Calculated properties

orthorhombic AlGeNi4 in Pmc21, No. 26 | r²SCAN | DOS near EF (about ±0.4 eV): 0.510 states/eV per atom